{"compound": "Sc3Zr2Pt3", "space_group": "P63/mcm", "method": "r2SCAN", "density [g/cm³]": 9.50, "energy above competing phases [meV/atom]": 55, "cohesive energy [eV/atom]": 6.07, "states at Fermi level [per eV per atom]": 1.04}
{"compound": "K2MgHfSe4", "space_group": "P2/m", "method": "r2SCAN+rVV10", "density [g/cm³]": 4.84, "cohesive energy [eV/atom]": 4.20}